Computed values

compound  symmetry  system  theory  remark  result
Si₂GeN₄ (010) surface  P2₁/m, no. 11  4.4 Å thick film  LDA  -  IP 6.08 eV
InGa2AlSb2As2  Cm  -  r2SCAN  -  density 5.140 g cm⁻³; mean distance to the closest neighbouring atom 2.535 Å; length of lattice vector a 14.10 Å; lattice constant b 4.260 Å; unit cell dimension c 7.364 Å; conventional unit cell angle β 99.85 deg
4H-silicon carbide (101̄0) surface  -  H-capped slab of thickness 8.0 Å  PBEsol  -  electron affinity (EA) 2.38 eV
cubic CsO₄Cl (001) surface  F4̄3m, no. 216  8.1 Å thick film  revTPSS  -  IP 7.11 eV
Li₂Sr₂CTe  Pmn2₁, no. 31  neutral V(Li) (11-fold site), 24-atom supercell  revPBE  -  total spin magnetic moment of the cell 0.999 μB; highest spin moment of any atom 0.119 μB
BeZn5  R32  -  PBEsol  -  N(E) within ~0.4 eV of E_F 0.191 states/eV per atom; direction-averaged ω_p 8.506 eV; Drude ħω_p (ab-plane component) 6.892 eV; ħω_p,c 11.05 eV; orientationally averaged ρλ figure of merit 10.04 10⁻¹⁶ Ω m²; ρ_0λ within the basal plane 14.21 10⁻¹⁶ Ω m²
Fe5Co4Ni  P4/mmm  (110) surface, 5.9 Å film  EAM (force field)  -  γ_surf 1.72 J m-2
Al₇GaP₄As₄  Pmm2, no. 25  neutral V(P) (next to 3 Al and 1 Ga), supercell size: 32 atoms, reference: pure elements  rSCAN  doubtful: it includes the strain energy of another functional's geometry  formation energy 4.68 eV